Simulation summary

farringtonite-type Co3(PO4)2 (space group P21/c) / r2SCAN+U / magnetization M 0.0 μ_B/atom
SrReOF4 (space group C2/c) / r²SCAN / largest local moment 1.26 μ_B / magnetization 0.00 T / ferromagnetic stabilization energy relative to the lowest competing magnetic order -263 meV per magnetic atom
Ta2Be2B2H (space group P-6m2) / r²SCAN / D_calc 10.89 g/cm^3 / energy relative to competing phases 159 meV per atom / cohesive energy of the solid 5.93 eV/atom / total DOS at the Fermi energy 0.17 per eV per atom
rubidium potassium iron fluoride Rb2KFeF6 (space group C2/m) / HSE06 / calculated smallest direct band-gap energy E_g,dir 6.43 eV / D_calc 3.53 g/cm^3
rubidium silver nickel fluoride Rb2AgNiF5 (space group P4/mmm) / r2SCAN+U / mean atomic volume 16 Å³ per atom
lithium neodymium silicide Li2NdSi2 (space group P4/mmm) / PBE / E_f -0.4 eV/atom
chalcopyrite LiAlTe2 / r2SCAN with spin-orbit coupling / Rashba parameter at the conduction band minimum (r2SCAN) 0.00 eV Å / ΔE_valley (VBM, r2SCAN) 0.000 meV
yttrium manganese gallium silicide Y3Mn3Ga2Si (space group P-62m) / r²SCAN / largest local moment 3.90 μ_B / magnetization 0.00 T / magnitude of the spin polarization at the Fermi level 0.0 % / ferromagnetic stabilization energy relative to the lowest competing magnetic order -152 meV per magnetic atom
calcium manganese cobalt boride CaMnCo3B4 (space group P-1) / r²SCAN / largest local moment 1.76 μ_B / magnetization 0.00 T / magnitude of the spin polarization at the Fermi level 0.0 % / ferromagnetic stabilization energy relative to the lowest competing magnetic order -26 meV per magnetic atom
FeRhO3 (space group R-3) / r2SCAN+rVV10 / E_f -1.3 eV/atom
Li2Gd2InSn (space group P-6m2) / r²SCAN / bulk elastic modulus 50 GPa
Tb2Pd2Pb (space group P4/mbm) / PBE / E_f -0.8 eV/atom
thallium tantalum selenide Tl3TaSe4 (space group I-43m) / r²SCAN / energy cost of selenium loss to the elemental solid 1.24 eV per Se atom / first-stage gravimetric selenium release capacity 5.3 %
MgMnCoNi (space group F-43m) / r²SCAN / E_f 0.0 eV/atom
Be2(BF4)F3 (space group Imm2) / r²SCAN / magnetization M 0.0 μ_B/atom
chromium rhodium nitride Cr3RhN (space group Pm-3m) / r²SCAN / bulk elastic modulus 161 GPa